We ran ωB97M-V/SMD//B3LYP-D4 with no outer waters on [Cu(C4H4O5)(H2O)5] dissolved in water (octahedral, doublet, ligand bound by 1 carboxyl O, protonated at alcohol O; ligand, in any protonation state: L-malate) and found that its intrinsic atomic orbital charge on Cu is 1.44 e, its intrinsic atomic orbital charge on the L-malate ligand is -1.57 e, its mean intrinsic atomic orbital charge per water ligand is 0.03 e, its intrinsic atomic orbital charge on the most positive H is 0.439 e and its spin population on Cu is 0.79.